With LAK on r²SCAN geometries, we obtain for InGaZnO4 (R3m) with Si on 4% of the Ga sites (4.9×10²⁰ cm⁻³) (crystal with Ga and Zn in separate layers, periodic array of neutral dopants, at the undoped r2SCAN lattice, no spin-orbit coupling) (remark: the same calculation in HSE06 missed its lab check) a m*_opt ∥ c (undoped host, rigid bands, same n) of 0.361 m_0 and a basal-plane (⊥ c) electron conductivity mass of the pristine host under equivalent rigid-band n-type doping of 0.358 m_0.